Computed values

HSE06 gives V_O close to the interface of SiO2 with unstrained Si0.5Ge0.5(001) (within a-SiO2, 3.1 Å beyond interface 1, first shell of 2 Si) (remark: one site in one model; this method missed its lab check) an isotropic Si-29 hyperfine coupling constant of the atom with the largest spin density, charge state +1 of -1220.9 MHz.
HSE06 gives a C vacancy near the interface of SiO2 on 4H-SiC(1-100) (2.1 Å into the 4H-SiC from interface 2, at a site bonded to 4 Si) (remark: one site in one model; the defect moves or rebonds away from this site; this method missed its lab check) an isotropic Si-29 hyperfine coupling constant of the atom with the largest spin density, charge state +1 of -214.4 MHz.
HSE06 predicts that V_Si near the SiO2/Si(111) interface (0.7 Å deep in the Si from interface 2, site with 1 O and 3 Si bonds) (remark: one site in one model; this method missed its lab check) has an isotropic Si-29 hyperfine coupling constant of the atom with the largest spin density, charge state +1 of -114.8 MHz.
HSE06 gives Ga-on-Si substitution near the Si3N4/polar Al0.25Ga0.75N interfaces (2.8 Å into the amorphous Si3N4 from interface 2, the N face, (000-1), of Al0.25Ga0.75N against Si3N4, at a site bonded to 4 N) (remark: one site in one model; this method missed its lab check) an isotropic Si-29 hyperfine coupling constant of the atom with the largest spin density, charge state -2 of -421.7 MHz.
HSE06 gives a Si dangling bond (backed by three Si) with N in place of the Si near the interface of SiO2 on Si0.75Ge0.25(001) strained to Si (distance from interface 2 into the Si0.75Ge0.25: 0.8 Å) (remark: one site in one model; this method missed its lab check) an isotropic Si-29 hyperfine coupling constant of the atom with the largest spin density, charge state -1 of -272.5 MHz.